DFT results

* Li7NbO6 in R3, rhombohedral, -1% (0001) biaxial strain: DFT (PBE) electron band mass 2.51 m0
* ordered Sc0.5Al0.5N in P-6m2, hexagonal: RPBE electron band mass 0.25 m0
* ordered Hf0.5Zr0.5O2 in Pc, monoclinic: DFT (PBE) electron band mass 1.63 m0
* BaCaHf2O6 in P4/mmm: MS2 electron band mass 0.47 m0
* Ba2SrZr3O9 in P4mm, on the lattice of Ba2SrTi3O9: vdW-DF-cx electron band mass 0.54 m0
* RuO4 in C2/c, -0.75% biaxial strain in the (100) plane: r2SCAN meta-GGA electron band mass 2.33 m0
* huntite-type LaFe3B4O12, +0.75% (0001) biaxial strain: DFT (PBEsol) (remark: not the ground state; doubtful) electron band mass 6.45 m0
* strontium aluminum tantalate in P4/mmm, tetragonal, under +1.2% shear between [001] and [100]: revPBE (remark: doubtful) electron band mass 0.43 m0
* GeSi2N4 in Pm, monoclinic, -2.4% (100) biaxial strain: GFN1-xTB (tight binding) electron band mass 1.15 m0
* LaLuAl2O6 in P4/mmm: DFT (PBE) electron band mass 0.54 m0
* Sn2GeSe6, sheet, +6% biaxial strain in its plane: DFT (PBE) electron band mass 0.34 m0
* Na2PtO2 in Immm, orthorhombic, +2.4% (001) biaxial strain: DFT-LDA electron band mass 0.90 m0
* ordered Ge0.5Si0.5O2 in P-6m2, hexagonal: DFT (PBEsol) electron band mass 0.52 m0
* Tl4V2O7 in P-3m1, +1% uniaxial strain along [1-100]: PW91 (remark: doubtful) electron band mass 1.26 m0
* ordered Mo0.5W0.5S0.5Se1.5 in P3m1, trigonal: DFT-LDA (remark: doubtful) electron band mass 0.57 m0
* LiCa2LaTi4O12 in I4/mmm, tetragonal: LAK (remark: doubtful) electron band mass 0.63 m0
* h-boron nitride, +3% (0001) biaxial strain: non-SCC DFTB+LJ (tight binding) electron band mass 0.64 m0
* ordered Hf0.5Zr0.25Ti0.25O2 in Pmm2, orthorhombic, at a pressure of 10 GPa: optB88-vdW (remark: doubtful: the differences between the cells may be largely numerical noise or rounding) electron band mass 1.27 m0
* hexagonal cadmium telluride, -3% (0001) biaxial strain: DFT-LDA electron band mass 0.06 m0; vs lab value: unstrained CdTe (F-43m): electron mass = 0.096 m_e (298 K, density-of-states)
* SnGe3TeSe3 in Pm: optB86b-vdW electron band mass 0.39 m0
* SiGe5N8 in Pm: r2SCAN meta-GGA electron band mass 0.29 m0
* ordered YSc0.5In0.5N2 in Pmmm, orthorhombic, under +2.25% shear between [100] and [010]: DFT-LDA electron band mass 0.20 m0
* CsPbBr2I in Amm2, +3% uniaxial strain along [100]: DFT (PBEsol) electron band mass 0.20 m0
* ScTaCl8 in P2, monoclinic, under +2.25% shear between [010] and [100]: PBE+D3(BJ) electron band mass 2.73 m0
* HfSn3O8 in Pmmm: DFT (PBE) electron band mass 0.24 m0
* GeSi3 in P3m1, at 1 GPa: TPSS electron band mass 0.28 m0
* AsSbSe2Te in R3m: PBE+D3(BJ) (remark: doubtful: the gap is so narrow that the bands may be inverted) electron band mass 0.18 m0
* CdZn3S4 in P3m1, -1% biaxial strain in the (0001) plane: PW91 electron band mass 0.16 m0
* Cd6Se5Te in Cm, monoclinic, -0.8% (100) biaxial strain: DFT (PBEsol) electron band mass 0.07 m0
* Mg3CdZn2S6 in P3m1: MS2 electron band mass 0.22 m0
* AlBN2 in P3m1, trigonal, ε_biax = +2% in the (0001) plane, all other strains zero: GLLB-SC electron band mass 0.38 m0
* In2Ga2N3F3 in R3, rhombohedral: DFT (PBE) electron band mass 0.19 m0